DFT results

DFT-r2SCAN predicts that hexagonal Ni5Mn(10-10) surface in P-62m (3.7 Å thin film) has a WF of 4.25 eV. HISS predicts that orthorhombic Bi2SnIn2Ca(110) surface in Pmc21 (12.7 Å thin film) has a WF of 3.28 eV. DFT-r2SCAN gives orthorhombic W4TaTi3(100) surface in Cmm2 (7.9 Å thin film) a WF of 3.82 eV. DFT (LDA) gives cubic MnTlCs2Cl6(110) surface in Fm-3m (11.2 Å thin film) a WF of 5.33 eV. DFT-HSE06 gives tetragonal AgNbHf2(110) surface in P4/mmm (7.1 Å thin film) a WF of 4.20 eV. r2SCAN+SOC predicts that the (110) surface of SrRh2SiGe in P4/nmm (4.2 Å film) has a WF of 3.56 eV. r2SCAN+SOC predicts that tetragonal SnInAu2Ba(110) surface in P4/nmm (7.3 Å thin film) has a WF of 3.60 eV. DFT (LDA) gives rhombohedral BiIn5(10-10) surface in R32 (6.6 Å thin film) (remark: doubtful: the cells may differ in a second way, such as a distortion that only some of them made, so their differences needn't come from the stated change) a WF of 4.14 eV. DFT-r2SCAN gives hexagonal FeTiP(10-10) surface in P-62m (15.3 Å thin film) (remark: doubtful) a WF of 3.65 eV. rMS-RPBEl gives rhombohedral Mo3Nb2(0001) surface in R-3m (9.2 Å thin film) a WF of 3.73 eV. r2SCAN+D3(BJ) gives tetragonal InCu8(100) surface in I4/mmm (7.8 Å thin film) (remark: doubtful) a WF of 4.45 eV. DFT-r2SCAN gives monoclinic Y6AsSe5(010) surface in C2/m (6.0 Å thin film) a WF of 2.56 eV. DFT-r2SCAN predicts that a slab model of the (001) surface of Ni2Nb (approximately 11 Å thick, indexed in the ordered unit cell, with W on the outermost Nb sites) has a WF of 5.03 eV. DFT-PBEsol gives hexagonal Co6LiGe6(10-11) surface in P6/mmm (3.7 Å thin film) a WF of 4.68 eV. DFT-r2SCAN gives tetragonal LaMg5Ba4(110) surface in P4/mmm (5.9 Å thin film) a WF of 2.61 eV. vdW-DF2 predicts that the (101) surface of Y3RuAu2 in P4/mmm (9.9 Å film) has a WF of 3.68 eV.